Computed values

PET-MAD-S 1.6 (machine-learned potential) predicts that Ta2Ti2C3 (R3m) (remark: doubtful: the cell is unstable against strain in DFT) has a K0 of 210 GPa. DFT-PBEsol gives Ta2TiW3 (Cmmm) a K0 of 242 GPa. DFT-PBEsol gives MgCd3Se3S (R3m) a K0 of 53 GPa. MACE-MPA-0+D3(BJ) (machine-learned potential) predicts that ScCuSe2 (P-3m1) has a K0 of 85 GPa. DFT-PBEsol gives NaAlSbH (P63mc) a K0 of 29 GPa. PET-MAD-S 1.6 (machine-learned potential) gives Ta2NbN3 (P63/mmc) a K0 of 281 GPa. PET-OMat-S (machine-learned potential) gives ZrNiGe (P4/nmm) a K0 of 145 GPa. MACE-MPA-0 (machine-learned potential) gives BaMgZn2Al2 (P-3m1) a K0 of 42 GPa. MACE-MPA-0 (machine-learned potential) predicts that AlPO4 (I-4) has a K0 of 23 GPa. Experimentally, AlPO4 (phase not stated) has a bulk modulus of 36 GPa. PET-OMAD-S (machine-learned potential) gives TaWMoRu (F-43m) a K0 of 268 GPa. PET-OMat-S (machine-learned potential) predicts that Ca4Ni (Pm-3m) has a K0 of 24 GPa. BEEF-vdW gives Zn4Se3Te (R3m) a K0 of 49 GPa. PET-OMAD-S (machine-learned potential) gives Hg2Zn3S3Te2 (R3m) a K0 of 54 GPa. rVV10 predicts that MoWSe2Te2 (P-6m2) has a K0 of 46 GPa. DFT-PBEsol predicts that W3NbSi8 (P4/mmm) has a K0 of 220 GPa. MACE-MPA-0 (machine-learned potential) gives Zr2Zn3Ga (Pmm2) a K0 of 97 GPa. HSEsol gives PbNb2O6 (C2/m) a K0 of 103 GPa. DFT-PBEsol predicts that Ti2TaSn (P4/mmm) has a K0 of 139 GPa. DFT (r2SCAN) gives MgHgIn2F10 (P-1) a K0 of 33 GPa. DFT-PBEsol gives Hf2CS (R-3m) a K0 of 177 GPa. DFT-PBEsol predicts that YCoIrGe2 (I-4m2) has a K0 of 154 GPa. MACE-MPA-0 (machine-learned potential) predicts that TiW5Si4 (P4/mmm) has a K0 of 262 GPa. PET-MAD-S 1.6 (machine-learned potential) gives K3AuI2 (I4/mmm) a K0 of 12 GPa. DFT-PBEsol gives PbCu2O3 (Cmmm) a K0 of 107 GPa. DFT-PBEsol predicts that SrLaZn3In (P3m1) has a K0 of 45 GPa. SOGGA predicts that AgHg2InS4 (I-42m) has a K0 of 64 GPa. SevenNet-0 (machine-learned potential) gives Ti7AlN2 (Fm-3m) a K0 of 125 GPa. BEEF-vdW gives ZnAl2HfN4 (I-42m) a K0 of 166 GPa. DFT-PBEsol predicts that KRb2Ag3Sb2 (R-3m) has a K0 of 20 GPa. DFT-PBEsol predicts that Ru2Ge (Immm) has a K0 of 244 GPa. BEEF-vdW predicts that Rb4KH5 (R-3m) has a K0 of 12 GPa. rVV10 predicts that Al4Te4BrClI2 (P1) has a K0 of 14 GPa.